Simulation summary

formula  space group  case  theory  result
K2CoF4  C2/m  -  r2SCAN+U  rms displacement of K along the a axis at 298 K 0.134 Å; b-axis RMS displacement of K at 298 K 0.134 Å; rms vibrational amplitude of potassium in the c direction at 298 K 0.117 Å; rms displacement of Co along the a axis at 298 K 0.081 Å; b-axis RMS displacement of Co at 298 K 0.078 Å; rms vibrational amplitude of cobalt in the c direction at 298 K 0.097 Å
LiGa(NH2)4  P21, no. 4  mobile holes (h⁺)  HSE06+SOC  absolute Seebeck coefficient S(T = 600 K) at doping level N = 1e+18 cm⁻³ 711 μV K⁻¹; absolute Seebeck coefficient S(T = 600 K) at doping level N = 1e+19 cm⁻³ 513 μV K⁻¹; absolute Seebeck coefficient S(T = 600 K) at doping level N = 1e+20 cm⁻³ 316 μV K⁻¹; absolute Seebeck coefficient S(T = 600 K) at doping level N = 1e+21 cm⁻³ 132 μV K⁻¹
BaErCuSe3  Cmcm, no. 63  temperature: 300 K  r2SCAN+rVV10  median v_g (heat carriers, lowest-κ direction) 1.5 km/s; median lifetime of heat-carrying phonons along the direction of lowest thermal conductivity 20 ps
La2ReO5  I4/m, no. 87  temperature: 600 K  r2SCAN meta-GGA  κ_lat (a axis) 3.2 W/m-K; lattice thermal conductivity κ_l in the b direction 3.2 W/m-K; c-axis lattice thermal conductivity 3.2 W/m-K